Calculated properties

With ωB97M(2)//PBE0-D3(BJ), we obtain for gaseous Co(triaz)2 (triaz: 1,3-diisopropyltriazenido) (remark: a ground state's spin is unsure) an energy of the doublet relative to the quartet of -30.4 kJ/mol. With PBE0-D3(BJ), we obtain for gaseous Co(Me-amd)2 (Me-amd: N,N'-dimethylacetamidinato) (remark: a ground state's spin is unsure) an energy of the doublet relative to the quartet of 25.1 kJ/mol. Calculations on gaseous Co(SiH2Cl)(tmeda)Cl (tmeda: tetramethylethylenediamine) with r2SCAN-D4//ωB97X-D3(BJ) yield an energy of the doublet relative to the quartet of 18.8 kJ/mol.